Calculated properties

1. Ni2RhGe (P21): DFT-r2SCAN plasma frequency 2.67 eV, rms electron group velocity at EF 1.99 ×10⁵ m/s, ρλ 16.1 ×10⁻¹⁶ Ω m², minimum plasma energy ħω_p 2.38 eV, highest plasma frequency ωp in any direction 3.06 eV, best-axis ρλ 13.6 ×10⁻¹⁶ Ω m²
2. Ba2Pt2Ge (C2/c): DFT-r2SCAN plasma frequency 2.08 eV, rms electron group velocity at EF 3.07 ×10⁵ m/s, ρλ 38.7 ×10⁻¹⁶ Ω m², minimum plasma energy ħω_p 1.47 eV, highest plasma frequency ωp in any direction 2.75 eV, best-axis ρλ 24.6 ×10⁻¹⁶ Ω m²
3. L21 GdPd2In: DFT-r2SCAN plasma frequency 5.39 eV, rms electron group velocity at EF 6.46 ×10⁵ m/s, ρλ 11.4 ×10⁻¹⁶ Ω m²
4. Hf5ZrRu4 (P4/mmm): DFT-r2SCAN plasma frequency 3.48 eV, rms electron group velocity at EF 4.80 ×10⁵ m/s, ρλ 21.5 ×10⁻¹⁶ Ω m², minimum plasma energy ħω_p 2.36 eV, highest plasma frequency ωp in any direction 3.92 eV, best-axis ρλ 17.1 ×10⁻¹⁶ Ω m²